Formula, Space group, Case, Theory, Remark, Result
CsRbCdNiF6, F-43m, -, AM05, not the ground state, largest spin moment on one atom 1.631 μB
La2Pd6P, R-3m, -, HISS, -, calculated band gap 0.00 eV
Hf2ZnIn, P4/mmm, "(110) surface, 8.5 Å film", DFT (r2SCAN), -, work function 3.97 eV
Ag4Cu(100) surface, Cmcm, 7.9 Å thick film, DFT (PBEsol), -, calculated band gap 0.00 eV
Cs8AgAu3Bi4, C2/m, -, DFT (r2SCAN), -, density 6.058 g/cm³; mean distance to the nearest neighbour 3.220 Å; lattice constant a 16.78 Å; lattice constant b 11.90 Å; lattice constant c 8.158 Å; β of the conventional cell 119.1 °
Mg4In2N, I41/amd, -, r2SCAN+rVV10, -, energy of formation -0.42 eV/atom
ScCr6Ge6, P6/mmm, "(10-11) surface, 7.6 Å film", r2SCAN+rVV10, "doubtful: the cells may be in different spin or electronic states, so their differences needn't come from the stated change", surface energy 1.62 J/m2
NiCu, R-3m, "neutral H interstitial, 36-atom cell", DFT (PBEsol), -, density of states within about 0.4 eV of the Fermi level 1.045 states/eV per atom; spin polarisation near the Fermi level -33.29 %; net spin moment of the cell 6.293 μB; largest spin moment on one atom 0.414 μB
CaLa2ZrO6(010) surface, P21/c, 12.0 Å thick film, DFT-LDA, -, calculated band gap 3.23 eV
CaPd2Au4, I4/mmm, -, PBEsol+DMFT, -, largest lasting moment of a d shell in the paramagnet 0.017 μB; largest instantaneous moment of a d shell 0.617 μB; mass enhancement of the quasiparticles 1.018
SrAu4Sb, F-43m, "neutral point defect Va_Sr, calculated in a cell of 24 atoms", r2SCAN+D4, -, density of states within about 0.4 eV of the Fermi level 0.366 states/eV per atom
Pb2SeTe, Pmm2, -, DFT (r2SCAN), -, lattice constant a 4.488 Å; lattice constant b 6.368 Å; lattice constant c 4.586 Å
dicalcium manganate, -, "(010) thin film, thickness: approx. 14 Å, indexing: ordered cell", HSEsol, -, ionization energy 5.65 eV
chalcopyrite AgAlS2, I-42d, "W substituting for Ag, 1 in 8", r2SCAN+rVV10, -, net spin moment of the cell 5 μB; largest spin moment on one atom 2.702 μB
CuBSSe, I212121, -, r2SCAN+D3(BJ), doubtful: it includes the strain energy of another functional's geometry, energy of formation -0.34 eV/atom
GeSi5(010) surface, P21/m, 5.8 Å thick hydrogen-passivated film, DFT (PBEsol), -, calculated smallest direct gap 1.395 eV
YSc2Al, P4/mmm, "neutral point defect Al_Sc, 32 atoms per supercell, pure elements as reference", MACE-MPA-0 (machine-learned potential), -, defect formation energy -0.43 eV
LiVTiSe4, Cm, "(010) surface, 6.9 Å film", HISS, -, net moment 0.29 μB/atom
TaSnSe2(11-20) surface, P63/mmc, 8.5 Å thick film, DFT (PBEsol), -, work function 4.29 eV
Mg2Hg2Se3S, Pm, -, DFT (PBEsol), doubtful, mean electronic relative permittivity 8.149; long-wavelength refractive index (mean over directions) 2.855
Y4Ru4Ga, C2/m, -, hybrid DFT (HSE06), -, calculated band gap 0.00 eV
HfIn2, P4/mmm, "Ge substituting for In, 1 in 16", DFT (PBEsol), -, substitution energy -0.29 eV
RbMnVBr6, P312, "neutral point defect H_i, 27 atoms per supercell, pure elements as reference", SevenNet-0 (machine-learned potential), -, defect formation energy 0.59 eV
Mo4C3Si, Pmm2, "neutral point defect N_i, 32 atoms per supercell, pure elements as reference", PET-OMAD-S (machine-learned potential), -, defect formation energy 1.80 eV
MnRu3Ir2, P2/m, -, DFT (r2SCAN), doubtful: it includes the strain energy of another functional's geometry, energy of mixing from MnIr5 and MnRu5 in the P2/m structure -33.64 meV/atom
Fe6GaSi, P4/mmm, "point defect Li_Ga, site fraction 1/4", DFT (r2SCAN), -, density of states within about 0.4 eV of the Fermi level 0.715 states/eV per atom; spin polarisation near the Fermi level -44.77 %; net spin moment of the cell 54.47 μB; largest spin moment on one atom 2.535 μB
WTi2C2Si, P3m1, -, r2SCAN+D3(BJ)+SOC, -, density of states within about 0.4 eV of the Fermi level 0.379 states/eV per atom
V4Mo, R-3m, "(0001) surface, 8.7 Å film", r2SCAN+SOC, -, density of states within about 0.2 eV of the Fermi level 1.331 states/eV per atom
PdZnF6, R-3, "point defect Cd_Zn, site fraction 1/4", DFT (PBEsol), -, substitution energy 0.52 eV
TiVGe, Pnma, -, rMS-RPBEl, -, calculated band gap 0.00 eV
Ag6Al5, Cm, "neutral point defect Va_Al (next to 4 Ag and 8 Al), calculated in a cell of 33 atoms", DFT (r2SCAN), -, mean outward shift of the defect site's first shell of neighbours -0.027 Å; largest shift of a host atom 0.097 Å
stishovite (silicon(IV) oxide), -, "neutral point defect Va_Si, calculated in a cell of 24 atoms", DFT (PBEsol), "doubtful: the moment doesn't fit the electron count, so bands are partly filled on this k-mesh", net spin moment of the cell 3.071 μB; largest spin moment on one atom 0.453 μB